Computed values

When Zn$_{\mathrm{In}}$ in hexagonal ordered In$_{0.5}$Ga$_{0.5}$Se$_{0.5}$Te$_{0.5}$ (space group No. 186) (1 out of 8) is calculated with r2SCAN+D3(BJ) (remark: doubtful: the moment doesn't fit the electron count, so bands are partly filled on this k-mesh), the net magnetic moment of the simulation cell (spin only) is 0.556 Bohr magnetons and the maximum local spin moment is 0.034 Bohr magnetons.
When the (10-10) surface of hexagonal MgAl$_{2}$B$_{6}$ (space group No. 191) (4.5 Å thick layer) is calculated with HSE06, the near-Fermi-level density of states (DOS, window half-width ≈ 0.2 eV) is 0.250 states/eV per atom.
When Rb$_{\mathrm{Fr}}$ in rhombohedral FrTlCl$_{3}$ (space group No. 148) (1 out of 6) is calculated with PBE0-1/3, the calculated E$_{LUMO}$ − E$_{HOMO}$ is 3.579 eV.
When Bi$_{\mathrm{V}}$ in trigonal MoVSe$_{4}$ (space group No. 164) (1 out of 6) is calculated with PBEsol+DMFT, the largest persistent d-electron local moment in the paramagnet is 0.700 Bohr magnetons and the maximum instantaneous local moment of a d shell is 1.905 Bohr magnetons.
We ran PBEsol on the (110) surface of orthorhombic Hf$_{2}$MoPtSi$_{2}$ (space group No. 26) (10.1 Å thick layer) and found that its surface energy is 2.64 J/m2.
We ran SevenNet-l3i5 (machine-learned potential) on orthorhombic ordered Ni$_{5}$AlSe$_{0.5}$S$_{1.5}$ (space group No. 38) (remark: doubtful: it includes the strain energy of another functional's geometry) and found that its ΔH$_{mix}$ relative to Ni$_{5}$AlSe$_{2}$ (I4/mmm) and Ni$_{5}$AlS$_{2}$ (I4/mmm) is -0.525 meV atom⁻¹.
We ran LDA on the (100) surface of tetragonal BaCoRhGe$_{2}$ (space group No. 119) (6.1 Å thick layer) and found that its near-Fermi-level density of states (DOS, window half-width ≈ 0.2 eV) is 0.505 states/eV per atom.
When V$_{\mathrm{Ag}}^{0}$ in orthorhombic Ag$_{2}$CrGaF$_{8}$ (space group No. 65) (24-atom supercell, referenced to the pure elements) is calculated with HSE06 (remark: doubtful: it includes the strain energy of another functional's geometry), the defect formation enthalpy ΔH$_{f}$ is 1.99 eV.